r2SCAN meta-GGA run on F1 Mo2 O7 Sm1 (P2/c, monoclinic) finished: E(VB) − E(VB−1) = 0.00 eV
r²SCAN+rVV10 run on C1 Cl6 Cs1 La3 (C2/m, monoclinic) finished: E(VB) − E(VB−1) = 1.48 eV